Within optB88-vdW, La2AuO2 [I4/mmm] (on the lattice of Y2AuO2) is found to have a density of states N(E) averaged over approximately EF ± 0.2 eV of 0.350 states/eV per atom.
Within rVV10, VMo2S5Se [P3m1] (on the lattice of WMo2S5Se) is found to have a density of states N(E) averaged over approximately EF ± 0.2 eV of 0.204 states/eV per atom, a spin polarization near the Fermi level of -59.63 % and a largest single-site spin moment (m_max) of 0.789 μ_B.
Mg2Ir2Al [Immm] was studied in vdW-DF-C09, where its density of states N(E) averaged over approximately EF ± 0.2 eV equals 0.388 states/eV per atom.
Ir2CuPtAl4 [C222] was studied in DFT-LDA, where its density of states N(E) averaged over approximately EF ± 0.2 eV equals 0.305 states/eV per atom.
ScZrSnN [P-3m1] (on the lattice of ScTiSnN) was studied in r²SCAN-L, where its density of states N(E) averaged over approximately EF ± 0.2 eV equals 0.321 states/eV per atom.
Within HISS+SOC, TiAuSi2 [P4/mmm] is found to have a density of states N(E) averaged over approximately EF ± 0.2 eV of 0.340 states/eV per atom and a ⟨vF⟩ of 6.009 10⁵ m/s.
Within HSE12, Ni2AuSn2 [P3m1] (at 6 GPa) is found to have a density of states N(E) averaged over approximately EF ± 0.2 eV of 0.257 states/eV per atom.
Within GGA-PBEsol, L12 Pd3Ag is found to have a density of states N(E) averaged over approximately EF ± 0.2 eV of 1.030 states/eV per atom, a ħω_p (directional average) of 6.635 eV and an orientation-averaged ρλ product of 6.325 10⁻¹⁶ Ω m².
SrAl [I4/mmm] (on the lattice of BaAl) was studied in r2SCAN meta-GGA, where its density of states N(E) averaged over approximately EF ± 0.2 eV equals 0.627 states/eV per atom.
RhIr2 [I4/mmm] (on the lattice of RhCu2) was studied in HSEsol, where its density of states N(E) averaged over approximately EF ± 0.2 eV equals 0.637 states/eV per atom and its ⟨vF⟩ equals 8.865 10⁵ m/s.
RuMo3CN [Imm2] was studied in MS-B86bl, where its density of states N(E) averaged over approximately EF ± 0.2 eV equals 0.481 states/eV per atom.
Within AM05, BaSb2O6 [P4/mmm] (+2% biaxial strain in the (001) plane) is found to have a density of states N(E) averaged over approximately EF ± 0.2 eV of 0.264 states/eV per atom.
AgAuSn4 [P4/mmm] was studied in GGA-PBEsol, where its density of states N(E) averaged over approximately EF ± 0.2 eV equals 0.568 states/eV per atom, its ħω_p (directional average) equals 7.524 eV, its in-plane Drude plasma frequency equals 7.408 eV, its Drude ħω_p (c-axis component) equals 7.749 eV, its orientation-averaged ρλ product equals 9.190 10⁻¹⁶ Ω m² and its ρ0λ within the basal plane equals 9.254 10⁻¹⁶ Ω m².
NbIrLi [P-62m] was studied in vdW-DF-C09 (remark: doubtful), where its density of states N(E) averaged over approximately EF ± 0.2 eV equals 0.781 states/eV per atom.
Within SCAN, Zr4MoAl3 [I4/mmm] is found to have a density of states N(E) averaged over approximately EF ± 0.2 eV of 0.542 states/eV per atom.
Within HSE06 hybrid DFT, Mg2ScPd3 [P4/mmm] (+3% uniaxial strain along [110]) is found to have a density of states N(E) averaged over approximately EF ± 0.2 eV of 0.270 states/eV per atom and a σ (uniaxial, tension positive) of 4.729 GPa.
HfVCN [P-6m2] was studied in BLYP (remark: doubtful: the average over energy may be far from the value at the Fermi level itself, and can even change the other way), where its density of states N(E) averaged over approximately EF ± 0.2 eV equals 0.180 states/eV per atom.
RuPt [P4/mmm] (on the lattice of FePt) was studied in r2SCAN meta-GGA, where its density of states N(E) averaged over approximately EF ± 0.2 eV equals 1.261 states/eV per atom and its ⟨vF⟩ equals 5.205 10⁵ m/s.
Within GGA-PBEsol, TaCr2 [Fd-3m] is found to have a density of states N(E) averaged over approximately EF ± 0.2 eV of 1.010 states/eV per atom.
Within DFT-LDA, TaRh2Ni [P4/mmm] is found to have a density of states N(E) averaged over approximately EF ± 0.2 eV of 0.833 states/eV per atom and a ⟨vF⟩ of 2.803 10⁵ m/s.
Ti2AlN [P63/mmc] (+3.38% shear strain between [0001] and [11-20]) was studied in r2SCAN meta-GGA, where its density of states N(E) averaged over approximately EF ± 0.2 eV equals 0.446 states/eV per atom, its elastic strain energy equals 6.472 meV atom⁻¹ and its tangential stress equals 4.690 GPa.
TiTa3N4 [P-6m2] was studied in GGA-PBEsol, where its density of states N(E) averaged over approximately EF ± 0.2 eV equals 0.452 states/eV per atom.
Mg2PtPd [P4/mmm] was studied in HSE12s, where its density of states N(E) averaged over approximately EF ± 0.2 eV equals 0.191 states/eV per atom, its ⟨vF⟩ equals 12.73 10⁵ m/s, its G_VRH equals 56.51 GPa, its Hill Young's modulus EH equals 145.6 GPa, its C11 equals 200.0 GPa and its C12 equals 57.40 GPa.
Within OFR2, Sc2NiSb [Amm2] is found to have a density of states N(E) averaged over approximately EF ± 0.2 eV of 0.550 states/eV per atom and a ⟨vF⟩ of 3.049 10⁵ m/s.